First-principles data

Calculations on Cl substituting for N (Cl_N) in w-BN (1 in 36) with DFT-PBEsol yield a calculated largest spacing between adjacent energy levels near the Fermi level of 4.082 eV and a calculated energy of the lowest unoccupied state relative to the highest occupied state of 0.000 eV. In the lab, undoped BN (hexagonal, P63/mmc) shows a band gap of 5.95 eV (single crystal, direct, estimated from experiment).
With PET-OMAD-S (machine-learned potential), we obtain for Sn substituting for Ga (Sn_Ga) (10-fold site) in Ga4Ir2Sc (R-3m, no. 166) (1 in 16) a substitution energy of 0.53 eV.
With DFT (LDA), we obtain for CuO2Sr (Cmcm, no. 63) a near-Fermi-level density of states (DOS, window half-width ≈ 0.4 eV) of 0.178 states/eV per atom.
With DFT-r2SCAN, we obtain for a (110) slab of Fe3MnPdPt (Pmm2, no. 25) (6.4 Å film) an average nearest-neighbor distance of 2.563 Å, an extent of the slab's atomic coordinates along the surface normal of 4.764 Å and a minimum distance between any two atoms of 2.506 Å.
Calculations on a (010) slab of CGe4Sn (Cm, no. 8) (3.8 Å film) with DFT-r2SCAN yield an average nearest-neighbor distance of 2.111 Å, an extent of the slab's atomic coordinates along the surface normal of 3.145 Å and a minimum distance between any two atoms of 1.866 Å.
With r2SCAN+rVV10, we obtain for Al16Co15Ti (Fm-3m, no. 225) (remark: doubtful) a near-Fermi-level density of states (DOS, window half-width ≈ 0.4 eV) of 0.391 states/eV per atom, a spin polarization near EF of 45.02 % and a largest single-site spin moment (m_max) of 0.784 μ_B.
With DFT-r2SCAN, we obtain for a (001) slab of NiSiZr (I4/mmm, no. 139) (19.4 Å film) an average nearest-neighbor distance of 2.487 Å, an extent of the slab's atomic coordinates along the surface normal of 16.98 Å and a minimum distance between any two atoms of 2.355 Å.
With DFT-PBEsol, we obtain for ordered Mg0.75Zn0.25Ga (Immm, no. 71) an average volume per atom of 18.3 Å3/atom.
With SevenNet-0 (machine-learned potential), we obtain for GaSb3SnZn (Imm2, no. 44) a lowest Γ-point phonon frequency excluding acoustic modes (imaginary reported as negative) of 34.55 cm⁻¹.
With DFT-PBEsol, we obtain for MoNi2Ru2Si6Ta (Cm, no. 8) a ΔEf of -0.33 eV atom⁻¹.
Calculations on GePdPt2 (Fmmm, no. 69) with MS-PBEl yield a near-Fermi-level density of states (DOS, window half-width ≈ 0.4 eV) of 0.364 states/eV per atom.
Calculations on a neutral Sn monovacancy (V_Sn) (5-fold site) in Ba2BiMg4Sn3 (P-4m2, no. 115) (30-atom cell, from the pure elements) with DFT-r2SCAN yield a formation energy E_f of 2.77 eV.
With DFT-PBEsol, we obtain for a (001) slab of CrS3Sb (Pnma, no. 62) (18.8 Å film) a magnetic moment per atom of 0.60 μ_B/atom.
Calculations on Ga6PSb5 (P3m1) with DFT-r2SCAN yield an a of 4.246 Å and a c-axis lattice parameter of 21.03 Å.
Calculations on a (110) slab of NbTaVW (F-43m, no. 216) (6.7 Å film) with DFT-PBEsol yield a near-Fermi-level density of states (DOS, window half-width ≈ 0.2 eV) of 1.268 states/eV per atom.
Calculations on GaTiZnZr (I-4m2, no. 119) with DFT-PBEsol (remark: without LO-TO splitting) yield an ω_max(Γ) of 255 cm⁻¹.
Calculations on Co6PdPtNi (Cm) with DFT-r2SCAN (remark: doubtful: it includes the strain energy of another functional's geometry) yield an energy relative to the composition-weighted average of Co6Pt2Ni and Co6Pd2Ni in their C2/m forms of -1.508 meV per atom.
Calculations on a (110) slab of NaCl-type ScSe (21.0 Å film) with HISS yield a calculated band gap of 0.00 eV.
Calculations on the (11-20) surface of Ta3NbC2N2 (P-6m2) (4.5 Å film) with DFT-HSE06 yield a calculated band gap of 0.00 eV.
With DFT-r2SCAN, we obtain for a neutral Si vacancy (next to 6 Ni, 1 Ru and 6 Si) in RuNi3Si4 (R3) (32-atom cell) a near-Fermi-level density of states (DOS, window half-width ≈ 0.4 eV) of 0.287 states/eV per atom.
Calculations on Ni2Pb2Sn2Zn (Cm, no. 8) with DFT-PBEsol yield an average volume per atom of 20.3 Å3/atom.
Calculations on a (11-20) slab of F6KP (R-3, no. 148) (7.3 Å film) with DFT-PBEsol yield an ionisation energy of 9.22 eV.
Calculations on a neutral Sc monovacancy (V_Sc) (7-fold site) in IrNi2Sc4 (R-3m, no. 166) (28-atom cell) with DFT-r2SCAN yield a mean radial shift ⟨Δr⟩ of the defect's first neighbours (negative if inward) of 0.049 Å and a largest displacement of a host atom of 0.385 Å.
Calculations on Zr substituting for Sr (Zr_Sr) in O12Sr3Ta4 (Im-3, no. 204) (1 in 6) with DFT-PBEsol (remark: doubtful) yield a substitution energy of 4.12 eV.
Calculations on TlCrC2O6 (R-3) with MGGAC yield a largest single-site spin moment (m_max) of 2.867 μ_B.
Calculations on Ni4O8Zn (R-3m, no. 166) with DFT-r2SCAN (remark: not the ground state; doubtful: the average over energy may be far from the value at the Fermi level itself, and can even change the other way) yield a near-Fermi-level density of states (DOS, window half-width ≈ 0.4 eV) of 0.261 states/eV per atom and a spin polarization near EF of 10.60 %.
With DFT-PBEsol, we obtain for Ag2CdS2Se2Si (C2, no. 5) a calculated largest spacing between adjacent energy levels near the Fermi level of 0.625 eV and a calculated energy of the lowest unoccupied state relative to the highest occupied state of 0.625 eV.
Calculations on Co3Cu2Ni (P-6m2, no. 187) with DFT-r2SCAN yield an average volume per atom of 10.9 Å3/atom.
With TASK, we obtain for the (100) surface of Ca2Al3 (Fdd2) (12.7 Å film) a workfunction of 2.76 eV.
Calculations on a slab model of the (010) surface of O4TiV (about 8 Å thick ({100} on the underlying tetragonal axes), with Se for the outermost O) with DFT-PBEsol yield a magnetic moment per atom of 0.17 μ_B/atom.
Calculations on CGe2Si2 (Imm2, no. 44) with DFT (LDA) yield a near-Fermi-level density of states (DOS, window half-width ≈ 0.4 eV) of 0.094 states/eV per atom.
With DFT (LDA), we obtain for a (11-20) slab of B4CaNb (P6/mmm, no. 191) (9.3 Å film) a workfunction of 3.76 eV.